DFT results

compound  symmetry  case  functional  remark  result  measured
ZnBeSeTe  R3m  -  r²SCAN  -  lowest optical phonon frequency at Γ (imaginary shown as negative) 38.45 cm⁻¹  -
Ga2Zn2O5  R3m  -  PBEsol  -  hole effective mass (harmonic mean over directions) 1.171 mₑ; Hill shear modulus 51.05 GPa; Young's modulus (Voigt–Reuss–Hill average) 139.6 GPa; elastic modulus C11 247.3 GPa; elastic modulus C12 169.2 GPa  -
GaAuYMg  F-43m  -  PBEsol  without LO-TO splitting  highest Γ-point phonon frequency 214 cm⁻¹  -
SnIn2MgAs4  I-42m  -  HSE06  -  calculated smallest valence-to-conduction band gap at the same k-point 0.845 eV  -
Li2SiF6  P-31m  -  HSE06+BSE  -  Eb (lowest direct exciton) 2.478 eV; E_opt (first bright exciton) 9.204 eV; real part of the complex refractive index at 589 nm with excitonic effects 1.468  -
Cu4PdZr  F-43m  -  EAM (force field)  -  lowest optical phonon frequency at Γ (imaginary shown as negative) 80.19 cm⁻¹  -
TlSbTeO6  P312  +1% biaxial strain in the (0001) plane  PBEsol  -  static k value 11  -
Ca3Ta2O8  C2/m  on the lattice of Ca3V2O8  r²SCAN+D3(BJ)-ATM  without LO-TO splitting  highest Γ-point phonon frequency 992 cm⁻¹  -
TiBaAs2O8  P-3m1  -  r²SCAN+rVV10  -  mean atomic volume 15 Å³/atom  -
GaAg2BSeS3  P1  -  PBEsol  -  calculated bandgap 1.4 eV  -
Cu3Co6Nb2Ta  Immm  -  PBEsol  -  mean atomic volume 12 Å³/atom  -
TaS  P63/mmc  -  PBEsol+SOC  -  DOS within ~0.2 eV of EF 0.610 states/eV per atom  -
Zn3PdCu4  Im-3m  -  r²SCAN  -  enthalpy of formation -0.1 eV per atom  -
AlB2-type magnesium diboride  P6/mmm  -  HSE06  doubtful: it includes the strain energy of another functional's geometry  enthalpy of formation -0.1 eV per atom  formation enthalpy = -13.3 kcal/mol (298 K)
Pb3GeSi6  R3m  -  PBEsol  -  mean atomic volume 26 Å³/atom  -
In4Rb2IClBr4  Cmmm  -  HSE06  -  enthalpy of formation -1.1 eV per atom  -